{"formula": "Al at the (20-21)[1-210] symmetric tilt grain boundary in hcp Ru", "case": "substituting for Ru, 4.18 solute atoms per nm²", "xc": "LAK + Landauer transport", "remark": "the same calculation in r2SCAN missed its lab check on pure metals' clean boundaries; may not be converged", "excess specific resistance relative to the clean boundary [fΩ m²]": 0.289, "area-specific resistance [fΩ m²]": 0.756, "mean electron reflection probability [%]": 53.2, "G/A (Landauer) [×10¹⁵ S/m²]": 0.7039}
{"formula": "gaseous Ge(SH)3⁺", "case": "cation of: tris(sulfanyl)germanium", "xc": "ωB97M-V//ωB97X-D3(BJ)", "ground-state 2S + 1 value": 1}
{"formula": "gaseous Sn(OMe)3", "case": "name: trimethoxotin", "xc": "ωB97X-D3(BJ)", "r(Sn-O) (center to ligand) [Å]": 1.969, "smallest oxygen–tin–oxygen angle [°]": 104, "largest angle subtended at Sn by two O atoms [°]": 105}
{"formula": "rearranged bare β-Ga₂O₃(010) after hydrogen adsorption to a coverage of 10.2 nm⁻²", "case": "reaction 1/2 H2(g) → H(surface), 1.37 nm² supercell", "xc": "rev-vdW-DF2//r2SCAN+rVV10", "remark": "not checked against measurements; a rebuilt layer, which a real surface needn't reach", "integral reaction energy at this coverage, averaged from zero coverage [eV]": -0.49, "mean energy change of the reaction on going from 7.3 nm⁻² to this coverage [eV]": -0.34}
{"formula": "pristine Si(100) in the p(2×2) buckled-dimer reconstruction after an uptake of 3.4 Cl atoms nm⁻²", "case": "recoil ejection of SiCl from the surface, individual trajectory after a 9.252 eV surface-normal kick toward the vacuum on SiCl as a whole, linked to the slab by 3 Si–Si bonds, its Si located 1.94 Å below the uppermost atom, 1.18 nm² cell at 0 K", "xc": "r2SCAN molecular dynamics", "height gain of the SiCl after 119.84 fs [Å]": 3.50, "height gain of the SiCl after 157.23 fs [Å]": 4.04}
{"formula": "reaction ZrCl₃Br(g) + e⁻ → ZrCl₂Br⁺(g) + Cl⁻(g) + e⁻", "xc": "r2SCAN-D4//ωB97X-D3(BJ)", "remark": "not checked against measurements", "reaction threshold energy from thermochemistry at 0 K [eV]": 9.07}
{"formula": "an isolated pair of neutral Si and Cr atoms", "case": "lowest electronic state found, classical scattering by the repulsive part of the potential, by centre-of-mass energy", "xc": "scalar-relativistic CCSD(T)", "remark": "not checked against measurements; less sure, as one determinant describes the pair poorly", "momentum transfer cross-section σ_mt at a collision energy of 300 eV [Å²]": 1.80, "momentum transfer cross-section σ_mt at a collision energy of 1000 eV [Å²]": 0.825, "momentum transfer cross-section σ_mt at a collision energy of 3000 eV [Å²]": 0.371}
{"formula": "amorphous HfO₂ with 6.7×10¹⁴ OH/cm²", "case": "reaction O-H* + Hf(MeCp)2Me(OMe) → O-Hf(MeCp)2Me* + MeOH (Hf(MeCp)2Me(OMe) = methoxo(methyl)bis(methylcyclopentadienyl)hafnium) at a full inhibitor layer of aniline (bound by aniline + OH* → C6H6N* + H2O; 4.2 per nm²), surface cell area 1.19 nm², p = 10 Pa", "xc": "transition-state theory on rev-vdW-DF2//r2SCAN+rVV10", "remark": "not checked against measurements; a surface atom is drawn up, over an unknown barrier; from a constrained structure, not a true saddle; one patch of a glass that a learned potential made; the final products' energy is unknown; with estimated vibrations", "log10 of the site-normalised net rate (s⁻¹) at 150 °C, parallel reactions not considered": -39.3, "log10 of the site-normalised net rate (s⁻¹) at 250 °C, parallel reactions not considered": -32.6, "log10 of the site-normalised net rate (s⁻¹) at 350 °C, parallel reactions not considered": -28.0}